First-principles data

orthorhombic LiLa4NiO8 (Cmmm, No. 65) | r2SCAN+U | rms displacement along one axis at 298 K (Li) 0.141 Å | rms displacement along one axis at 298 K (La) 0.071 Å | rms displacement along one axis at 298 K (Ni) 0.063 Å | rms displacement along one axis at 298 K (O) 0.095 Å
rhombohedral Sr6YGa(BO3)6 (R-3, No. 148) | r2SCAN | rms displacement along one axis at 298 K (Sr) 0.084 Å | rms displacement along one axis at 298 K (Y) 0.072 Å | rms displacement along one axis at 298 K (Ga) 0.068 Å | rms displacement along one axis at 298 K (B) 0.076 Å | rms displacement along one axis at 298 K (O) 0.091 Å
K2Pu2O7 (C2/c) | r2SCAN | rms displacement along one axis at 298 K (K) 0.140 Å | rms displacement along one axis at 298 K (Pu) 0.073 Å | rms displacement along one axis at 298 K (O) 0.118 Å
tetragonal Ti8ON4 (P-4m2, No. 115) | r2SCAN | rms displacement along one axis at 298 K (Ti) 0.067 Å | rms displacement along one axis at 298 K (O) 0.067 Å | rms displacement along one axis at 298 K (N) 0.062 Å